DFT results

We ran LDA on polar orthorhombic ZrO₂ (space group Pca2_1) with 9.38% of the cations replaced by Sc and 9.38% by V (unstressed, one Zr₂₆Sc₃V₃O₆₄ special quasi-random structure, single-domain, long axis labelled 1, positive 3 along the polarization relative to the fluorite parent phase) (remark: not checked against measurements; functionals disagree widely) and found that its piezoelectric stress coefficient e33 is -3.17 C/m².

We ran r2SCAN on polar orthorhombic (Pca21) ZrO₂ with Ce on 6.25% of the cation sites (unstressed, one Zr₃₀Ce₂O₆₄ special quasi-random structure, single-domain, long axis labelled 1, positive 3 along the polarization relative to the fluorite parent phase) (remark: not checked against measurements) and found that its piezoelectric stress coefficient e33 is -1.57 C/m², its piezoelectric stress coefficient e31 is -1.90 C/m², its piezoelectric stress coefficient e32 is -1.91 C/m², its piezoelectric stress coefficient e15 is -0.27 C/m² and its piezoelectric stress coefficient e24 is 0.73 C/m².